Simulation summary

## low-density amorphous InGaZnO$_4$ (5.24 g/cm³), In atom (neighbours O at 2.08, 2.09, 2.21 and 2.31 Å; H at 1.80 Å; nearest metal Zn at 3.15 Å; 1.8 Å from the defect) at an O vacancy holding one H (charge +1; as H on metal; the missing O was bonded to 2 In and 2 Zn; nearest metals In at 2.2 Å, Zn at 2.3 Å, Zn at 3.2 Å, In at 3.3 Å and Ga at 3.5 Å)
r2SCAN meta-GGA results
remark: not checked against measurements; a learned potential made the glass; includes a lasting rearrangement of the glass; without the cell's charged background, about 0.2 eV higher per unit of positive charge; with the core hole its sign may differ
initial-state indium 1s core-electron binding energy minus its mean value in the film without defects: 0.12 eV
initial-state In 1s core-level shift (CLS) from the same atom's binding energy in the pristine structure: 0.01 eV

## In-Ga-Zn oxide (amorphous, 3:1:2 metal atomic ratio), In atom (bonded to 6 O; 3.55 Å from the defect) at an O vacancy holding one H (charge +1; as H on metal; the missing O was bonded to 3 In and 1 Zn; nearest metals Zn at 1.7 Å, In at 2.2 Å, In at 2.5 Å, In at 2.6 Å and In at 3.4 Å)
r2SCAN meta-GGA results
remark: not checked against measurements; a learned potential made the glass; includes a lasting rearrangement of the glass; without the cell's charged background, about 0.2 eV higher per unit of positive charge; with the core hole its sign may differ
initial-state indium 1s core-electron binding energy minus its mean value in the film without defects: 0.18 eV
initial-state In 1s core-level shift (CLS) from the same atom's binding energy in the pristine structure: 0.03 eV

## In-Ga-Zn oxide (amorphous, 3:1:1 metal atomic ratio), In atom (bonded to 6 O; 3.84 Å from the defect) at an O vacancy (charge 0; the missing O was bonded to 3 In and 1 Ga; nearest metals In at 1.7 Å, Ga at 1.7 Å, In at 2.6 Å, In at 2.8 Å and In at 3.5 Å)
r2SCAN meta-GGA results
remark: not checked against measurements; a learned potential made the glass; with the core hole its sign may differ
initial-state indium 1s core-electron binding energy minus its mean value in the film without defects: -0.14 eV
initial-state In 1s core-level shift (CLS) from the same atom's binding energy in the pristine structure: -0.01 eV

## In-Ga-Zn oxide (amorphous, 1:3:2 metal atomic ratio), In atom (bonded to 5 O and 1 H; to 5 O without the defect; 1.98 Å from the defect) at an O vacancy holding one H (charge -1; as H on metal; the missing O was bonded to 2 In, 1 Ga and 1 Zn; nearest metals In at 2.0 Å, In at 2.2 Å, Ga at 2.2 Å, Zn at 2.3 Å and Ga at 3.5 Å)
r2SCAN meta-GGA results
remark: not checked against measurements; a learned potential made the glass; metals trap two of the electrons, and in HSE06 such forms are almost never as stable as charge +1; without the cell's charged background, about 0.2 eV higher per unit of positive charge; with the core hole its sign may differ
initial-state indium 1s core-electron binding energy minus its mean value in the film without defects: 0.20 eV
initial-state In 1s core-level shift (CLS) from the same atom's binding energy in the pristine structure: 0.31 eV

## In-Ga-Zn oxide (amorphous, 10:1:1 metal atomic ratio), In atom (neighbours O at 2.06, 2.08, 2.12 and 2.25 Å; H at 1.81 Å; nearest metal In at 3.14 Å; 1.81 Å from the defect) at an O vacancy holding one H (charge -1; as H on metal; the missing O was bonded to 4 In; nearest metals In at 2.2 Å, In at 2.2 Å, In at 2.2 Å, In at 2.3 Å and In at 3.6 Å)
r2SCAN meta-GGA results
remark: not checked against measurements; a learned potential made the glass; it may ionize in a larger cell; metals trap two of the electrons, and in HSE06 such forms are almost never as stable as charge +1; without the cell's charged background, about 0.2 eV higher per unit of positive charge; with the core hole its sign may differ
initial-state indium 1s core-electron binding energy minus its mean value in the film without defects: 0.13 eV
initial-state In 1s core-level shift (CLS) from the same atom's binding energy in the pristine structure: 0.04 eV

## In-Ga-Zn oxide (amorphous, 2:1:2 metal atomic ratio), In atom (bonded to 5 O; to 6 O without the defect; 2.37 Å from the defect) at an O vacancy holding one H (charge +1; as H on metal; the missing O was bonded to 3 In and 1 Ga; nearest metals Ga at 1.9 Å, In at 2.2 Å, In at 2.4 Å, In at 2.5 Å and Ga at 3.4 Å)
r2SCAN meta-GGA results
remark: not checked against measurements; a learned potential made the glass; without the cell's charged background, about 0.2 eV higher per unit of positive charge; with the core hole its sign may differ
initial-state indium 1s core-electron binding energy minus its mean value in the film without defects: -0.03 eV
initial-state In 1s core-level shift (CLS) from the same atom's binding energy in the pristine structure: 0.48 eV

## In-Ga-Zn oxide (amorphous, 2:1:1 metal atomic ratio), In atom (neighbours O at 2.04, 2.09, 2.14 and 2.17 Å; nearest metal Zn at 3.25 Å; 2.22 Å from the defect) at an O vacancy (charge +2; the missing O was bonded to 2 In and 1 Ga; nearest metals In at 2.2 Å, Ga at 2.7 Å, Zn at 2.7 Å, In at 2.7 Å and Zn at 3.0 Å)
r2SCAN meta-GGA results
remark: not checked against measurements; a learned potential made the glass; without the cell's charged background, about 0.2 eV higher per unit of positive charge; with the core hole its sign may differ
initial-state indium 1s core-electron binding energy minus its mean value in the film without defects: 0.93 eV
initial-state In 1s core-level shift (CLS) from the same atom's binding energy in the pristine structure: 0.65 eV

## In-Ga-Zn oxide (amorphous, 4:2:3 metal atomic ratio), In atom (neighbours O at 2.11, 2.14, 2.21, 2.23, 2.24 and 2.26 Å; nearest metal Zn at 2.93 Å), defect-free, quenched sample 2
r2SCAN meta-GGA results
remark: not checked against measurements; a learned potential made the glass
initial-state indium 1s core-electron binding energy minus its mean value in the film without defects: -0.23 eV

## In-Ga-Zn oxide (amorphous, 1:4:1 metal atomic ratio), In atom (bonded to 6 O; 3.79 Å from the defect) at interstitial H (charge -1; as H on metal; nearest metals In at 1.9 Å, In at 2.0 Å, Zn at 2.8 Å, In at 2.9 Å and Ga at 3.2 Å)
r2SCAN meta-GGA results
remark: not checked against measurements; a learned potential made the glass; usually not the lowest form at this charge; without the cell's charged background, about 0.2 eV higher per unit of positive charge; with the core hole its sign may differ
initial-state indium 1s core-electron binding energy minus its mean value in the film without defects: -0.39 eV
initial-state In 1s core-level shift (CLS) from the same atom's binding energy in the pristine structure: -0.10 eV

## In-Ga-Zn oxide (amorphous, 2:2:1 metal atomic ratio), In atom (bonded to 6 O; 3.38 Å from the defect) at interstitial H (charge -1; as a hydroxyl; nearest metals Ga at 2.3 Å, In at 2.6 Å, In at 2.7 Å, Ga at 2.7 Å and In at 2.9 Å)
r2SCAN meta-GGA results
remark: not checked against measurements; a learned potential made the glass; the structure isn't a minimum in HSE06; metals trap two of the electrons, and in HSE06 such forms are almost never as stable as charge +1; without the cell's charged background, about 0.2 eV higher per unit of positive charge; with the core hole its sign may differ
initial-state indium 1s core-electron binding energy minus its mean value in the film without defects: 0.13 eV
initial-state In 1s core-level shift (CLS) from the same atom's binding energy in the pristine structure: 0.19 eV

## amorphous InGaO_x (In/Ga = 1/1), In atom (bonded to 4 O; 1.82 Å from the defect) at an O vacancy holding one H (charge -1; as H on metal; the missing O was bonded to 3 In and 1 Ga; nearest metals Ga at 1.7 Å, In at 1.8 Å, In at 2.5 Å, Ga at 3.6 Å and Ga at 3.7 Å)
r2SCAN meta-GGA results
remark: not checked against measurements; a learned potential made the glass; metals trap two of the electrons, and in HSE06 such forms are almost never as stable as charge +1; without the cell's charged background, about 0.2 eV higher per unit of positive charge; with the core hole its sign may differ
initial-state indium 1s core-electron binding energy minus its mean value in the film without defects: -0.23 eV
initial-state In 1s core-level shift (CLS) from the same atom's binding energy in the pristine structure: -0.45 eV

## amorphous In-Ga-Zn oxide (In:Ga:Zn = 1:2:1), In atom (neighbours O at 2.04, 2.07, 2.12, 2.15 and 2.18 Å; nearest metal In at 3.14 Å; 2.37 Å from the defect) at an O vacancy (charge +2; the missing O was bonded to 2 In and 1 Ga; nearest metals In at 2.4 Å, Ga at 2.6 Å, Ga at 2.8 Å, In at 3.0 Å and Ga at 3.2 Å)
r2SCAN meta-GGA results
remark: not checked against measurements; a learned potential made the glass; without the cell's charged background, about 0.2 eV higher per unit of positive charge; with the core hole its sign may differ
initial-state indium 1s core-electron binding energy minus its mean value in the film without defects: -0.07 eV
initial-state In 1s core-level shift (CLS) from the same atom's binding energy in the pristine structure: 0.39 eV